DFT results

## tetragonal NbTiN [P4/nmm]
r2SCAN results
volume: 12.8 A^3/atom

## orthorhombic AlGa₃As₂Sb₂ [Pmm2]
PET-OMAD-S (machine-learned potential) results
softest optical mode frequency at q = 0 (negative if unstable): 52.67 cm⁻¹

## rhombohedral LiScO₂ [R3̄m]
AM05 results
calculated bandgap: 3.90 eV

## tetragonal BiHf₂ [I4/mmm]
PET-MAD-S 1.6 (machine-learned potential) results
volume: 23.5 A^3/atom